Calculated properties

Calculations on an O atom (bonded to 2 Ga and 1 Zn; 3.16 Å from the defect) at interstitial H (charge -1; as H on metal; nearest metals Zn at 1.7 Å, Zn at 1.8 Å, In at 3.1 Å, In at 3.4 Å and Zn at 3.7 Å) in amorphous InGaZnO4 of low density (5.24 g/cm³) with LAK on r²SCAN geometries (remark: such values missed their lab check; a learned potential made the glass; the structure isn't a minimum in HSE06; usually not the lowest form at this charge; includes a lasting rearrangement of the glass) yield a NQCC C_Q for ¹⁷O of 4.58 MHz.